formula, theory, remark, result
Pd-ended PdCoO2(0001) (delafossite structure) covered by titanium aluminide (101), r2SCAN+rVV10, this method failed its lab check, ideal work of separation 5.68 J m-2; work of adhesion (lesser of the work of separation and twice the metal surface energy) 4.09 J m-2; Young's contact angle 0 °
P41212 MgAs4(103) on P-43m Cu3VS4(110), r2SCAN+rVV10, -, ideal work of separation 0.81 J m-2; d_min (film–substrate) 2.30 Å; interface dipole potential 0.36 eV